First-principles data

A (001) slab of scheelite-type HoVO₄ (thickness t = 11.1 Å) was studied in GGA-PBEsol (remark: doubtful), where its surface energy equals 0.70 J/m2.
Within HISS, neutral P_In (4-fold site) in In₂Al₂N₃P [P3m1, trigonal] (32-atom host supercell) is found to have a density of states within about 0.4 eV of the Fermi level of 0.025 states/eV per atom.
Within HSE, a (112̄0) slab of InAl₂B₂As₅ [R3m, rhombohedral] (thickness t = 5.7 Å) is found to have an ionization potential of 4.82 eV.
Sr₄CaCdPNBi₂ [P4mm, tetragonal] was studied in GGA-PBEsol, where its shear modulus (Hill average) equals 26.45 GPa, its Young's modulus (Hill average) equals 65.53 GPa, its highest zone-centre vibration of the computed cell equals 562.5 cm⁻¹, its Poisson's ratio (Hill average) equals 0.239, its longitudinal speed of sound in a polycrystal equals 3.765 km/s and its transverse speed of sound in a polycrystal equals 2.206 km/s.